Computed values

PET-MAD-S 1.6 (machine-learned potential) predicts that Ba1 Mo2 O11 Se2 [Cmc2<sub>1</sub>, orthorhombic] (+2.25% (010) biaxial strain) has a volume of 16 A^3/atom.